Simulation summary

1. Ge2 N3 Na1 in Cmc2<sub>1</sub>: r²SCAN+rVV10 volume 12 Å³ per atom
2. Cd1 In4 S1 Sb4 in I-4: r²SCAN+rVV10 volume 33 Å³ per atom
3. As2 Eu1 Ru2 in I4/mmm: DFT (r2SCAN) volume 19 Å³ per atom
4. Cs3 I1 O5 in P4/nmm: r²SCANh volume 22 Å³ per atom